DFT results

1. Y₂InGaO₆ [P6̄m2], biaxial ε_∥ = +1%, (0001) plane: MACE-MPA-0 (machine-learned potential) energy relative to the unstrained cell 1.556 meV/atom, mean in-plane stress, positive in tension 1.779 GPa
2. GaTe, two-dimensional (2D) nanosheet: DFT-r2SCAN calculated band gap 1.71 eV
3. AsB₃O₆ [C2]: SevenNet-l3i5 (machine-learned potential) shear modulus (Hill average) 31.96 GPa, Young's modulus (Hill average) 79.61 GPa, Poisson's ratio (Hill average) 0.245, longitudinal speed of sound in a polycrystal 5.641 km/s, transverse speed of sound in a polycrystal 3.276 km/s, elastic Debye temperature 481.8 K
4. body-centered tetragonal ZnO, P = 4.5 GPa: SevenNet-l3i5 (machine-learned potential) lowest optical phonon at the zone centre (negative if imaginary) 34.29 cm⁻¹
5. Sc₆InN₇ [R3̄m], P = 2 GPa: DFT-PBEsol volume 11.3 Å³/atom
6. rock-salt VO [Fm-3m]: DFT (LDA) density of states within about 0.2 eV of the Fermi level 1.148 states/eV per atom, mean Fermi velocity 4.493 10⁵ m/s
7. RbLi4La [P6/mmm], -3% uniaxial strain along [0001]: DFT-PBEsol density of states within about 0.2 eV of the Fermi level 0.885 states/eV per atom, energy relative to the unstrained cell 1.534 meV/atom, uniaxial stress, positive in tension -0.379 GPa
8. MoZrS4 [P-6m2]: PBE+D3(BJ) formation energy -1.15 eV/atom
9. Ge2As2Te5 [P-3m1], -0.5% uniaxial strain along [11-20]: revPBE calculated band gap 0.22 eV
10. LaLi₂In [Fm3̄m], P = 0.5 GPa: DFT-PBE volume 22.6 Å³/atom
11. BiAlO₃ [P6₃/mmc]: PET-OMat-S (machine-learned potential) lowest optical phonon at the zone centre (negative if imaginary) 54.95 cm⁻¹
12. CdHg₂S₃ [Imm2]: DFT-PBEsol (remark: doubtful) shear modulus (Hill average) 15.74 GPa, Young's modulus (Hill average) 43.46 GPa, Poisson's ratio (Hill average) 0.381, longitudinal speed of sound in a polycrystal 3.497 km/s, transverse speed of sound in a polycrystal 1.536 km/s, elastic Debye temperature 175.9 K